Simulation summary

Q: What does DFT-r2SCAN give for K3O8ReTe (space group R3m)?
A: The in-plane (ab) hole effective mass is 2.5 m0.

Task: estimate the r²SCAN+rVV10 result for In3Se4 (space group C2/m).
Answer: average volume of indium atoms by Bader partitioning 18.2 Å3 and average volume of selenium atoms by Bader partitioning 31.6 Å3

Task: estimate the r²SCAN+rVV10 result for BiMgY2 (space group P4/mmm).
Answer: color coordinate L* 77, a* coordinate in CIELAB color space -1, CIELAB yellow-blue coordinate b* -2 and CIE 1976 a,b chroma 2

Task: estimate the DFT-r2SCAN result for YPtGe (space group Pnma).
Answer: interband ε2 at 0.5 eV 27, interband ε2 at 0.75 eV 24, interband ε2 at 1 eV 20, interband ε2 at 1.25 eV 16, interband ε2 at 1.5 eV 18 and interband ε2 at 2 eV 14

Task: estimate the DFT-r2SCAN result for Ca3Ga4Ge2 (space group C2/m).
Answer: 46 component of the elastic stiffness tensor in Voigt notation -11.5 GPa

Q: What does DFT-r2SCAN give for FMo2O7Sm (space group P2/c) (remark: 4f levels left out)?
A: The E above hull is 13 meV/atom and the theoretical density is 4.66 g/cm³.

Task: estimate the r²SCAN+rVV10 result for Cl8Hg2KLa (space group P-1).
Answer: average K Bader charge 0.86 e, average La Bader charge 2.12 e, average Hg Bader charge 0.95 e and average Cl Bader charge -0.61 e

Q: What does DFT-r2SCAN give for Eu2H6Ru (space group Fm-3m)?
A: The electric field gradient Vzz at Eu is 0.00 ×10²¹ V/m², the electric field gradient Vzz at Ru is 0.00 ×10²¹ V/m², the electric field gradient Vzz at H is 0.80 ×10²¹ V/m², the EFG asymmetry (H) is 0.00, the magnitude of the H quadrupole coupling constant is 0.056 MHz and the highest-frequency H NQR line is 0.042 MHz.

Q: What does r²SCAN+rVV10 give for Po3Rb2U (space group C2/m)?
A: The average volume of rubidium atoms by Bader partitioning is 30.6 Å3, the average volume of uranium atoms by Bader partitioning is 25.1 Å3 and the average volume of polonium atoms by Bader partitioning is 56.7 Å3.

Q: What does DFT-r2SCAN give for BaBi6O4(PO4)4 (space group P-1)?
A: The K0 is 63 GPa.

Q: What does DFT-r2SCAN give for In2Sn4Sr3 (space group C2/m)?
A: The interband ε2 at 3 eV is 18 and the interband ε2 at 5 eV is 4.9.

Q: What does DFT-r2SCAN give for IrSc2Y (space group Cmcm)?
A: The site-resolved magnetic moment (Y) is 0.10 Bohr magnetons and the site-resolved magnetic moment (Sc) is 0.14 Bohr magnetons.